NbMoCr3C2 in Cm; PBEsol; DOS within ~0.4 eV of EF: 0.681 states/eV per atom; isotropic shear modulus μ (Hill approximation): 139.3 GPa; Hill-averaged Young's modulus: 363.2 GPa; highest zone-center phonon frequency of the computed cell: 607.0 cm⁻¹; mixing enthalpy with respect to C2/m Mo2Cr3C2 and C2/m Nb2Cr3C2: 4.195 meV/atom; VRH Poisson's ratio: 0.303
HfTi2Ni2Si3 in Pm; r2SCAN; DOS within ~0.4 eV of EF: 0.779 states/eV per atom
Li2RhGa in F-43m, neutral Rh-on-Ga antisite, 32-atom cell; LDA; DOS within ~0.4 eV of EF: 0.398 states/eV per atom
TiCuB in Cmcm, point defect Ga_{B}, substituted fraction x = 1/10; r2SCAN; DOS within ~0.4 eV of EF: 0.318 states/eV per atom
Ba4O3 in R-3m, point defect Sr_{Ba} (3-fold site), substituted fraction x = 1/16; HSE06; DOS within ~0.4 eV of EF: 0.321 states/eV per atom
Sr2CoO2Cl2 in I4/mmm, point defect Cu_{Co}, substituted fraction x = 1/5; BEEF-vdW; DOS within ~0.4 eV of EF: 0.281 states/eV per atom; spin polarization around the Fermi energy: -66.04 %; total magnetization of the cell: 9.427 Bohr magnetons; maximum local spin moment: 2.174 Bohr magnetons
IrGe4 in P3121, point defect Y_{Ir}, substituted fraction x = 1/6; rMS-RPBEl; DOS within ~0.4 eV of EF: 0.312 states/eV per atom
perovskite CaMoO3, point defect Ta_{Mo}, substituted fraction x = 1/8; HISS; DOS within ~0.4 eV of EF: 0.083 states/eV per atom